First-principles data

Crystal; Symmetry; Case; Theory; Remark; Result; expt.
ordered Pd4Sn0.5Ge0.5; C2/m, no. 12; -; r²SCAN; -; softest optical mode frequency at q = 0 (negative if unstable) 61.81 cm⁻¹; -
ZrTiPt2Si2; P-4m2; -2.4% biaxial strain in the (100) plane; r²SCAN; -; softest optical mode frequency at q = 0 (negative if unstable) 103.7 cm⁻¹; -
chalcopyrite AgGaS2; -; -; PBEsol; -; formation energy per atom -0.53 eV per atom; formation enthalpy -0.7846 eV/atom (298 K, EMF)
ordered Si0.5Ge0.5; P-3m1, no. 164; ε_biax = +0.75% in the (0001) plane; TPSS; -; "ΔE vs. the undeformed cell -1.811 meV/atom; ⟨σ∥⟩ (tension positive) 1.539 GPa"; -
BaSrSeSO8; P3m1, no. 156; ε_biax = -0.5% in the (10-10) plane; PET-OMAD-S (machine-learned potential); -; "ΔE vs. the undeformed cell -0.697 meV/atom; ⟨σ∥⟩ (tension positive) -0.197 GPa"; -
Cs3Na3P2; R-3m; -; PBEsol; without LO-TO splitting; highest optical phonon frequency at Γ 294 cm⁻¹; -
InPbTe; R-3m, no. 166; -; MACE-MPA-0 (machine-learned potential); doubtful: it includes the strain energy of another functional's geometry; formation energy per atom -0.10 eV per atom; -
Ge2SiC; P-4m2; -; HSE06; -; computed VBM–CBM gap 0.00 eV; -
RbLiTeO4; I-4, no. 82; -; r²SCAN; -; "crystal density 3.645 g/cm3; mean nearest-neighbour distance 1.993 Å; lattice parameter a 5.807 Å; lattice constant c 7.673 Å; avg. NN distance at the Te site (4 neighbors) 1.820 Å"; -
CdPbTe2; R3m, no. 160; -; HISS; -; computed VBM–CBM gap 1.26 eV; -
ZnGa; R-3m; -; PBEsol+SOC; -; average volume per atom 15.9 Å³ per atom; -
Cd2La2CuAgP4; Cm, no. 8; -; MACE-MPA-0 (machine-learned potential); -; average volume per atom 22.2 Å³ per atom; -